{"formula": "NaCdVO4", "sg": "Cmcm", "xc": "HSE06 hybrid DFT", "computed band-gap energy [eV]": 4.70}
{"formula": "Hf3Ti2Pt3C", "sg": "P4/mmm", "xc": "r2SCAN meta-GGA", "magnetization M [μ_B/atom]": 0.00}
{"formula": "Li4Mg3GeAs2", "sg": "P3m1", "xc": "r2SCAN meta-GGA", "atomic volume [Å3/atom]": 18.3}
{"formula": "Mn2TeO6", "sg": "P42/mnm", "xc": "r²SCAN+U", "maximum local moment m_max [μB]": 3.42, "Js [T]": 0.00, "min(E_non-FM) − EFM [meV per magnetic atom]": -24}
{"formula": "LuBi2O4Cl", "sg": "P4/mmm", "xc": "HSE06 hybrid DFT", "computed band-gap energy [eV]": 2.49}
{"formula": "lithium thallium lutetium fluoride LiTl2LuF6", "sg": "Fm-3m", "case": "compare: mixture", "xc": "RPBE against the same mixture", "energy above the competing-phase mixture (RPBE) [meV atom⁻¹]": 21}
{"formula": "strontium manganese oxide Sr4Mn2O7", "sg": "C2/m", "xc": "r2SCAN meta-GGA", "atomic volume [Å3/atom]": 13.9}
{"formula": "cesium thallium fluoride Cs3TlF6", "sg": "I4/mmm", "xc": "HSE06 hybrid DFT", "computed band-gap energy [eV]": 5.12}
{"formula": "calcium magnesium sulfide CaMgS2", "sg": "P6_3mc", "xc": "r²SCANh", "formation energy per atom [eV per atom]": -1.96}
{"formula": "half-Heusler LuAuSn", "xc": "HSE06 hybrid DFT", "computed smallest direct gap [eV]": 1.35}
{"formula": "Cd2Au2I5Br", "sg": "F222", "xc": "GGA-PBE", "density [g/cc]": 1.62, "formation energy with respect to competing phases [meV atom⁻¹]": 22, "cohesive energy Ec [eV per atom]": 1.97}
{"formula": "tungsten rhenium osmium boride WReOs2B2", "sg": "P3m1", "xc": "r2SCAN meta-GGA", "density [g/cc]": 17.86, "formation energy with respect to competing phases [meV atom⁻¹]": 84, "cohesive energy Ec [eV per atom]": 7.54, "DOS(EF) [per eV per atom]": 0.31}